one-shot HSE06 on r2SCAN+rVV10 orbitals and geometries predicts that a vacuum-separated ZrO2 (001) slab containing 6 cation layers and constructed from the monoclinic structure (space group P21/c) (H2O uptake: 4 per 27 Å² per face) (remark: not checked against measurements; some molecules are loosely bound and turn easily; sensitive to the arrangement of H; the k-mesh can miss a band edge) has a VBM depth below the mean vacuum level of the two faces of 7.63 eV, a χ (mean of both faces) of 2.21 eV and a computed VBM–CBM gap (counting any surface states) of 5.4 eV.
one-shot HSE06 on r2SCAN+rVV10 orbitals and geometries gives an unsupported (101) nanosheet comprising 6 cationic layers of orthorhombic Pca21-HfO2 (polar c axis, 1 O²⁻ moved from the negative face to the positive face per 1×2 surface supercell of 73 Å²) (remark: not checked against measurements; the k-mesh can miss a band edge) an ionization energy I at the face with positive polarization charge of 7.18 eV, an ionization energy (IE) at the face with negative polarization charge of 6.91 eV, a depth of the conduction band minimum below the vacuum level of the positive polar face of 1.98 eV, an EA (negative polar face) of 1.71 eV and a computed VBM–CBM gap (counting any surface states) of 5.2 eV.
HSE06 on r2SCAN+rVV10 geometries predicts that an unsupported (001) nanosheet comprising 6 cationic layers of orthorhombic Pca21-Hf0.5Zr0.5O2 (polar axis c, Hf and Zr in alternate planes, at +1.5% biaxial strain, with 1 × (OH⁻ added on the positive face and H⁺ added on the negative face) per 27 Å² cell) (remark: this method missed its lab check; sensitive to the arrangement of H; the k-mesh can miss a band edge) has a bulk-referenced ionization potential of the positively polarized surface of 7.61 eV and a bulk-based ionization potential (IP) of the negative polar face of 7.21 eV.